Calculated properties

1. hexagonal hafnium monocarbide (HfC) in P63mc, (11-20) facet, 5.7 Å thick film: GGA-PBEsol surface energy γ 2.1 J/m^2; vs measured: HfC (phase not stated): mean surface energy 1.825 J/m² (1773 K, multiphase equilibrium)
2. orthorhombic ScVSi2(100) surface in Pmn21, 7.2 Å thick film: WC (remark: doubtful: it includes the strain energy of another functional's geometry) surface energy γ 2.0 J/m^2
3. tetragonal ZrCuSiP(100) surface in P4/nmm, 5.3 Å thick film: r²SCAN (remark: doubtful: it includes the strain energy of another functional's geometry) surface energy γ 2.0 J/m^2
4. HfZrO4 in P21/c, (010) surface, 9.7 Å film: SevenNet-0+D3(BJ) (machine-learned potential) surface energy γ 1.5 J/m^2
5. orthorhombic cesium triiodide (CsI3) in Pnma, (001) facet, 10.1 Å thick film: PET-OMat-S (machine-learned potential) surface energy γ 0.0 J/m^2
6. TaNbO5 in Cm, (010) surface, 5.8 Å film: r²SCAN (remark: doubtful: it includes the strain energy of another functional's geometry) surface energy γ 0.8 J/m^2
7. rhombohedral zinc silicon nitride (ZnSiN2) in R3m, (11-20) facet, 7.6 Å thick film: LDA surface energy γ 1.5 J/m^2
8. Li2AgAlN2 in Pmn21, (100) surface, 4.8 Å film: PET-OMat-S (machine-learned potential) (remark: doubtful: the cells may differ in a second way, such as a distortion that only some of them made, so their differences needn't come from the stated change) surface energy γ 1.0 J/m^2